Calculated properties

[ωB97M-V/SMD//B3LYP-D4] Si-O bond cleavage of SiF₂-O in ring SiF₂O(SiH₂O)₂ (strained-SiO₂ cluster model) by H2O with H₃PO₄ assistance, in aqueous solution, 3 additional explicit water molecules, 1 M etchant, associative mechanism (remark: this method missed its lab check): ΔE_elec of INT2 (adduct) vs. separated reactants = -14.8 kJ/mol
[ωB97M-V/SMD//B3LYP-D4] breaking of the Si-O bond in a cluster model of SiO₂, SiF₃-OSiH₃, on reaction with HF in the aqueous phase, +1 explicit H2O, [etchant] = 1 M, associative route (remark: this method missed its lab check; a structure keeps a stray imaginary mode): ΔE_elec of INT2 (adduct) vs. separated reactants = -29.9 kJ/mol